According to hybrid DFT (HSE06), Fe_Ti in anatase (TiO₂) (lowest-energy configuration for each charge state) (remark: an unsure charge correction; the supercell may bias an open shell's anisotropy; not checked against measurements) has a transition level above the valence band top at a hydrostatic volume change of +1.5% (-1/-2) of 3.613 eV, a transition level above the valence band top at +2% biaxial strain in the (001) plane (-1/-2) of 3.439 eV and a transition level above the valence band top at +1% strain under uniaxial stress along [100] (-1/-2) of 3.640 eV.
According to hybrid DFT (HSE06), the V_Si-Oᵢ associate in Si (lowest-energy configuration for each charge state) has a transition level above the valence band top at a hydrostatic volume change of +1.5% (+1/0) of 0.131 eV and a transition level above the valence band top at +1% strain under uniaxial stress along [110] in the most favourable orientation (+1/0) of 0.015 eV.